rev-vdW-DF2 gives the band of the rock of CH3 bonded to Si (mixed with the antisymmetric Si-C stretch of CH3 bonded to Si; the 3rd highest in wavenumber of 3 such; 2 modes per cell) at the reacting site before the step O-SiMe3* + Al2Me6 → O-Al2Me5* + SiMe4 (earlier: SiMe3(NMe2) binds at O-H and loses NMe2 as HNMe2) on hydroxylated α-Al₂O₃(0001) with a bridging OH density of 15.3 nm⁻² (lateral cell size 1.4 nm²) (remark: not checked against measurements) an integrated IR absorption intensity per cell, polarised along the surface normal of 14 km/mol.
DD-r2SCAN predicts that fluorine at an interstitial site next to a hafnium dopant on a silicon site in quartz (SiO₂) in P3₂21 (μ_tot(q = 0) = 1 μB, μ_tot(q = -1) = 0 μB, q = -1 in a metastable atomic configuration) (remark: from an extrapolated curve; such barriers missed their lab check, and real ones can be far lower) has a hole capture barrier Eb (classical, CCD, initial charge state q = -1) of 0.61 eV.
DFT (r2SCAN) gives a Ga atom (bonded to 4 O at 1.83 to 1.91 Å) (the 2nd highest in coupling of 3 such) in amorphous In-Ga-Zn-O (In:Ga:Zn = 1:4:1) (pristine, quenched model 8) (remark: such values missed their lab check; a learned potential made the glass) a ⁷¹Ga NMR quadrupolar coupling parameter C_Q of 10.8 MHz and an electric-field-gradient (EFG) asymmetry η of 0.85.
rev-vdW-DF2 gives dissociation of adsorbed Al(CH₃)₂ClI into adsorbed Al(CH₃)ClI and CH₃ on Al/Cu-terminated η2-CuAl(001) (axis setting b < c < a) (remark: this method puts whole depositions too far uphill) a ΔE of reaction with adsorbates at infinite separation of -0.55 eV.
B3LYP-D4/C-PCM predicts that TS2 of the aqueous Zr(OH)F₂-OZr(OH)₃ + F⁻ reaction (Zr–O cleavage, cluster model of ZrO₂) (3 further explicit waters, etchant at 1 mol/L, a path on which the metal first binds the new group; at this point: H transfer) has a Zr-O bond distance (bond to the leaving group) of 2.046 Å and a modulus of the imaginary frequency ωi of 1232 cm-1.
DFT (r2SCAN) gives the Co_Cu-B_i pair in Cu in Fm3̄m (cell with 108 lattice sites, defect–defect distance 3.06 Å, 3 bridging host atoms, B 6-fold coordinated to Cu) (remark: a lower filling of the d orbitals may be missing) an atomic magnetic moment of cobalt of 1.89 μB and an atomic magnetic moment of boron of 0.00 μB.
ωB97M-V//r2SCAN+rVV10 gives the reaction Zn(SMe2)* + 2 Cl* → Zn vacancy + ZnCl2(SMe2)(g) at a top Zn atom (originally bonded to 4 Cl) on ZnCl₂(100) (δ polymorph) (lateral cell area of 1.82 nm²) (remark: not checked against measurements) an energy to desorb the etch product of 2.46 eV.
ωB97M-V/SMD//B3LYP-D4 predicts that the In–P bond-breaking reaction of the InP model cluster In(OH)₂(H₂O)-PH₂ with AcOH in water (3 additional explicit H₂O, etchant at 1 mol L⁻¹, path starting with binding of the new group at the metal center) (remark: this method missed its lab check; includes the metal's uptake of water; the metal may hold too few waters) has an electronic energy ΔE of the first TS (formation of the indium-oxygen bond) with the isolated reactants as zero of -76.2 kJ/mol, an electronic energy change from the separated reactants to the second transition state, in which a new In–O bond is formed of -101.1 kJ/mol, an electronic energy of IM2 (uncleaved, with a new non-water group attached to the metal) relative to the sum of the isolated reactant energies of -108.2 kJ/mol and an E_elec(TS3, H transfer) − ΣE_elec(isolated reactants) of 2.8 kJ/mol.
HSE06 on r2SCAN geometries predicts that a Zn atom (bonded to 4 O; 3.88 Å from the defect) at interstitial H (charge +1; as a hydroxyl; nearest metals Zn at 2.4 Å, Zn at 2.4 Å, Zn at 2.5 Å, Zn at 2.5 Å and In at 3.0 Å) in amorphous indium-zinc oxide (1:3 In:Zn) (remark: such values missed their lab check; a learned potential made the glass; includes a lasting rearrangement of the glass) has a C_Q(⁶⁷Zn) of -20.3 MHz.
HSE06//r2SCAN+rVV10 gives a single Os adatom on uncoated MgO(100) (remark: the same calculation in r2SCAN+rVV10 missed its lab check on barriers; functionals disagree on its spin) a surface migration energy by the hopping mechanism, easiest direction of 0.565 eV.
hybrid DFT (HSE06) gives a Si atom (bonded to 3 O at 1.62 to 1.66 Å and 1 Si at 2.49 Å; 1.5 Å from the defect's centre; 0.5 Å into the amorphous SiO2 from the SiO2/Hf0.5Zr0.5O2 interface nearest the channel's lower face) at an O vacancy (charge 0; 1.7 Å into the amorphous SiO2 from the SiO2/Hf0.5Zr0.5O2 interface nearest the channel's lower face) in a stack of (001) silicon with Hf₀.₅Zr₀.₅O₂ over an interlayer of SiO₂ (remark: one small model of the interface) a ground-state IAO charge of Si of 1.31 e.
rev-vdW-DF2 gives MoO₂Cl₂* → MoO₂Cl* + Cl* on Mo(110) already carrying 7.1 × 10¹⁴ CO/cm² (simulation cell of 1.12 nm² in the surface plane) (remark: this method missed its lab check on clean surfaces' barriers) an apparent activation barrier, referenced to the gas-phase reactant of -3.69 eV and a transition-state destabilization relative to the clean surface, both energies referenced to the gas (positive = less stable) of 0.80 eV.
DFT (r2SCAN) gives a Ga atom (neighbours O at 1.87, 1.88, 1.91 and 1.98 Å; H at 1.80 Å; nearest metal In at 3.05 Å; 1.8 Å from the defect) at interstitial H (charge -1; as H on metal; nearest metals Ga at 1.8 Å, In at 2.1 Å, In at 2.4 Å, In at 3.3 Å and Ga at 3.5 Å) in amorphous indium-gallium oxide (1:2 In:Ga) (remark: not checked against measurements; a learned potential made the glass; usually not the lowest form at this charge; includes a lasting rearrangement of the glass; without the cell's charged background, about 0.2 eV higher per unit of positive charge; with the core hole its sign may differ) an initial-state contribution to the Ga 1s binding energy shift from the average over Ga atoms in the defect-free film of -0.20 eV and an initial-state Ga 1s core-level binding energy shift relative to the same atom in the defect-free structure of 0.25 eV.
optB88-vdW//rev-vdW-DF2 predicts that the fragmentation of surface-bound Al(N(CH₃)₂)3Cl into Al(N(CH₃)₂)2Cl and N(CH₃)₂ adsorbates on the (110) face of RuAl with a mixed aluminum–ruthenium top layer (remark: this method puts whole depositions too far uphill) has a ΔE of reaction with adsorbates at infinite separation of -0.39 eV.
DFT (r2SCAN) gives an O atom (bonded to 2 Ga and 1 Zn; 2.87 Å from the defect) at interstitial H (charge +1; as a hydroxyl; nearest metals Ga at 2.4 Å, Ga at 2.5 Å, Zn at 2.5 Å, Ga at 2.6 Å and Ga at 3.4 Å) in amorphous gallium-zinc oxide (2:1 Ga:Zn) (remark: not checked against measurements; a learned potential made the glass; includes a lasting rearrangement of the glass; without the cell's charged background, about 0.2 eV higher per unit of positive charge; with the core hole its sign may differ) an initial-state contribution to the O 1s binding energy shift from the average over O atoms in the defect-free film of 0.15 eV and an initial-state O 1s core-level binding energy shift relative to the same atom in the defect-free structure of 0.14 eV.
DFT (r2SCAN) gives (111) cleavage of Ge in Fd3̄m (cleaved between atomic layers spaced 2.46 Å apart) (remark: on a k-mesh that may miss the band edges) a calculated Eg in the large-separation limit of rigid cleavage of 0.00 eV.
TASK predicts that C_i near the SiO₂/4H-SiC(11̄00) interface (2.4 Å deep in the 4H-SiC at interface 1, +2 charge state bonded to 1 C + 2 Si, -2 charge state bonded to 1 C + 3 Si) (remark: one site in one model; the defect moves or rebonds away from this site; its depth differs with its charge; the same calculation in HSE06 missed its lab check) has a U_eff = E(q+1) + E(q−1) − 2E(q) at q = +1 of 0.58 eV, a U_eff = E(q+1) + E(q−1) − 2E(q) at q = 0 of 0.88 eV and a U_eff = E(q+1) + E(q−1) − 2E(q) at q = -1 of 0.47 eV.
hybrid DFT (HSE06) gives an O vacancy near the interface of amorphous ZrO2 on amorphous Al2O3 (0.6 Å into the amorphous ZrO2 from interface 1, at a site bonded to 3 Zr, Fermi level at the VBM of amorphous ZrO2, against O2 molecules) (remark: one site in one model; not converged with the cell's size; not checked against measurements) an E_form(q = +1) of 1.68 eV.
r2SCAN ΔSCF predicts that an O atom (bonded to 3 Al at 1.80 to 1.90 Å; 3.8 Å into the amorphous Al2O3 from the electrode's outer plane) in a stack of TaN(001)/a-Al₂O₃/TaN(001) stack (remark: atoms' shifts narrowly missed their lab check; one small model of the interface; the stack has a lower, rebuilt form; the oxide's binding energies are probably too high) has an O 1s BE (vs. EF, calibrated to one measured line) of 532.08 eV.
optB88-vdW on rev-vdW-DF2 geometries predicts that an ordered monolayer of the sulfonic acid C10H5F17O3S (R-SO3H → RSO3* + H*, R = 1H,1H,2H,2H-perfluorodecyl, H* on a surface anion) on bare anatase TiO2(101) (3.45 molecules per nm², 2 per cell) (remark: this kind of calculation missed its lab check; such changes were mostly too negative) has a vacuum level shift ΔE_vac on coating, excluding band bending of 0.53 eV.
r2SCAN+rVV10 predicts that the reaction Si-O + CH3OH → Si-OCH3 + H-O of one molecule with one Si-O bond in La₂Si₂O₇ glass (for one representative 1.66 Å Si–O bond, attacked Si coordinated by 4 O, leaving O by 2 Si, Si–O–Si angle 118°) (remark: a learned potential made the glass; other bonds change too) has a ZPE correction to the energy of the reactant complex (relative to the isolated molecule and pristine glass) of 0.15 eV, a ΔZPE‡ relative to the separated gas molecule and glass host of 0.04 eV and a ZPE-corrected minus uncorrected reaction energy (both measured from the free gas and the empty glass) of 0.12 eV.
r2SCAN+rVV10 predicts that one triplet O2 molecule in amorphous Ta2O5 (at one cell's bottleneck, centred 2.19 Å from the nearest atom of the undisturbed glass, closest contact O to O 2.29 Å) (remark: a learned potential made the glass; bonds of the glass change; the search can miss sites where the gas takes an electron or reacts; the gas only turns or shifts at the saddle; the top is approximate, as no saddle converged) has a distance covered in the barrier-crossing hop of 0.4 Å, a maximum net displacement of a glass atom in the jump over the barrier of 2.4 Å, a migration energy Em for that individual jump from its shallower side, computed with coarser settings of 0.49 eV and an energy barrier for that single jump from its lower-energy side at coarser settings of 1.30 eV.
LC-ωPBE-D3(BJ)/SMD//B3LYP-D4 predicts that aqueous-phase scission of the Si-N linkage of the cluster Si(NHSiH₃)₂(OH)-NHSiH₃ (model for Si3N4) by H₂O₂, keeping the O-O bond of H₂O₂ unbroken (explicit solvation by 3 further H2O, 1 mol dm⁻³ etchant, associative mechanism as an alternative to the lowest route found) (remark: this method missed its lab check; ωB97M-V's Si-N barriers are far below those from measured etch rates) has an activation free energy at 25 °C (largest rise from the reactants or any earlier minimum) of 99.5 kJ/mol.
rev-vdW-DF2 predicts that the band of the O-H stretch of hydrogen-bonded OH bonded to Ga and In (one mode per cell) at the reacting site before the step O-ZrCl3* + H2O → O-ZrCl2(OH)* + HCl (earlier: ZrCl4 binds at O-H and loses Cl as HCl) on amorphous InGaZnO4 with 6.9 OH per nm² (1.2 nm² cell) (remark: one small patch, and a learned potential made the glass; other bonds also changed, which the equation doesn't show) has a mean bond length ⟨r⟩ of the stretching bonds of 0.996 Å.